layered hexagonal MgMoN<sub>2</sub> by r2SCAN meta-GGA -> hole mass (harmonic mean over directions) 0.418 m_e
Sr2TeH2 (space group I4/mmm) by PBEsol+D3 -> hole mass (harmonic mean over directions) 0.617 m_e
potassium gold copper arsenide K<sub>4</sub>AuCuAs<sub>2</sub> (space group C2/m) by MS1 -> hole mass (harmonic mean over directions) 1.687 m_e
yttrium selenide Y<sub>2</sub>Se<sub>3</sub> (space group R-3c) by DFT (PBEsol) -> hole mass (harmonic mean over directions) 0.414 m_e, shear modulus (Hill average) 20.04 GPa, Young's modulus (Hill average) 54.46 GPa, elastic constant C11 89.41 GPa, elastic constant C12 56.78 GPa, elastic constant C13 50.19 GPa
CuIn<sub>2</sub>Se<sub>3</sub>Cl (space group Cm) by r2SCAN meta-GGA (remark: doubtful) -> hole mass (harmonic mean over directions) 1.099 m_e
ruthenium iron phosphide RuFeP<sub>4</sub> (space group P2/m) by N12 (remark: doubtful: the gap is so narrow that the bands may be inverted) -> hole mass (harmonic mean over directions) 0.373 m_e
Ga2Al3P3Sb2 (space group Imm2) by TASK -> hole mass (harmonic mean over directions) 0.260 m_e
Ca2CdI6 (space group P-31m), sheet, 4 layers by r²SCAN+rVV10 -> hole mass (harmonic mean over directions) 3.644 m_e
Sr<sub>2</sub>Bi<sub>2</sub>O<sub>2</sub>Te<sub>3</sub> (space group C2/m) by vdW-DF2 (remark: doubtful) -> hole mass (harmonic mean over directions) 0.282 m_e
Au<sub>3</sub>Al<sub>3</sub>SeS<sub>5</sub> (space group Cm) by DFT (PBEsol) (remark: doubtful) -> hole mass (harmonic mean over directions) 0.593 m_e
AgSCO<sub>3</sub>F<sub>3</sub> (space group R-3) by PBEsol+D3(BJ) -> hole mass (harmonic mean over directions) 2.434 m_e
Sn4Ge4SeSTe6 (space group Pm) by DFT (PBEsol) (remark: doubtful: the gap is so narrow that the bands may be inverted) -> hole mass (harmonic mean over directions) 0.100 m_e
Zn<sub>3</sub>As<sub>2</sub>O<sub>6</sub> (space group P2<sub>1</sub>/c) by DFT-LDA (remark: doubtful) -> hole mass (harmonic mean over directions) 2.842 m_e
CsNa2TaSe2S2 (space group Fmm2) by DFT (PBEsol) -> hole mass (harmonic mean over directions) 1.092 m_e, highest zone-centre vibration of the computed cell 421.2 cm⁻¹, energy of mixing from CsNa2TaS4 and CsNa2TaSe4 in the I-42m structure -4.343 meV/atom
SbTeCl (space group P3m1), 2D sheet, 2 layers by r²SCAN+D3(BJ) -> hole mass (harmonic mean over directions) 1.070 m_e
GeS<sub>2</sub> (space group P4<sub>2</sub>/nmc) by vdW-DF -> hole mass (harmonic mean over directions) 1.310 m_e, shear modulus (Hill average) 15.67 GPa, Young's modulus (Hill average) 39.60 GPa, elastic constant C11 118.8 GPa, elastic constant C12 -0.52 GPa, elastic constant C13 11.51 GPa [measured: GeS2 (amorphous): shear modulus 8.9 GPa, Young's modulus 20 GPa]
In<sub>3</sub>Al<sub>2</sub>NP<sub>4</sub> (space group Cm) by DFT (PBEsol) (remark: doubtful) -> hole mass (harmonic mean over directions) 0.185 m_e
BaThSb2 (space group R-3m) by r2SCAN meta-GGA -> hole mass (harmonic mean over directions) 0.308 m_e
Cu<sub>2</sub>CdSiSe<sub>3</sub>Te (space group Cm) by DFT (PBEsol) -> hole mass (harmonic mean over directions) 0.152 m_e, shear modulus (Hill average) 24.40 GPa, Young's modulus (Hill average) 65.14 GPa, Poisson's ratio (Hill average) 0.335, longitudinal speed of sound in a polycrystal 4.173 km/s
ordered In<sub>0.5</sub>Al<sub>0.5</sub>S (space group Pnma) by r²SCAN+rVV10 -> hole mass (harmonic mean over directions) 0.446 m_e
scandium gallium indium oxide ScGa<sub>2</sub>InO<sub>6</sub> (space group C2/c) by r2SCAN meta-GGA (remark: doubtful) -> hole mass (harmonic mean over directions) 2.670 m_e
UB<sub>2</sub>O<sub>6</sub> (space group C2/c), 2D sheet, 2 layers by r²SCAN+D3(BJ) (remark: doubtful) -> hole mass (harmonic mean over directions) 5.319 m_e
Li<sub>4</sub>Al<sub>2</sub>GaBSe<sub>8</sub> (space group C2) by DFT-LDA -> hole mass (harmonic mean over directions) 0.489 m_e
CsTl2NbTe4 (space group I-42m) by DFT (PBEsol) -> hole mass (harmonic mean over directions) 0.450 m_e, shear modulus (Hill average) 5.93 GPa, Young's modulus (Hill average) 15.88 GPa, elastic constant C11 41.82 GPa, elastic constant C12 9.79 GPa
ordered Si<sub>1.5</sub>Ge<sub>0.5</sub>C (space group Cmc2<sub>1</sub>) by HSE06 hybrid DFT -> hole mass (harmonic mean over directions) 0.563 m_e, energy of mixing from SiC and SiGe in the P63mc structure 262.0 meV/atom
ordered Cs<sub>0.5</sub>Rb<sub>0.5</sub>InBr<sub>2</sub> (space group C2) by DFT (PBEsol) -> hole mass (harmonic mean over directions) 0.603 m_e, highest zone-centre vibration of the computed cell 101.9 cm⁻¹, energy of mixing from CsInBr2 and RbInBr2 in the C2/c structure 4.281 meV/atom
CdZn3Se2Te2 (space group R3m) by DFT (PBEsol) -> hole mass (harmonic mean over directions) 0.183 m_e, shear modulus (Hill average) 22.13 GPa, Young's modulus (Hill average) 58.32 GPa, elastic constant C11 87.32 GPa, elastic constant C12 37.40 GPa
Sr₃STeSe (space group P2/m) by r2SCAN meta-GGA -> hole mass (harmonic mean over directions) 0.472 m_e, shear modulus (Hill average) 28.00 GPa, Young's modulus (Hill average) 68.94 GPa, Poisson's ratio (Hill average) 0.231, longitudinal speed of sound in a polycrystal 4.300 km/s, transverse speed of sound in a polycrystal 2.543 km/s
calcium magnesium oxide Ca<sub>3</sub>MgO<sub>12</sub> (space group C2) by DFT (PBEsol) -> hole mass (harmonic mean over directions) 2.263 m_e, energy of mixing from CaO3 and MgO3 in the Aea2 structure -5.217 meV/atom
Cs<sub>2</sub>RuO<sub>2</sub>Cl<sub>4</sub> (space group I4/mmm) by HISS+SOC (remark: doubtful) -> hole mass (harmonic mean over directions) 6.319 m_e
Ga<sub>10</sub>AlInSb<sub>8</sub>As<sub>4</sub> (space group P1) by r2SCAN meta-GGA (remark: doubtful: the gap is so narrow that the bands may be inverted) -> hole mass (harmonic mean over directions) 0.056 m_e
ordered Al<sub>1.5</sub>Ga<sub>0.5</sub>Te<sub>5</sub> (space group P1) by TASK (remark: doubtful) -> hole mass (harmonic mean over directions) 0.402 m_e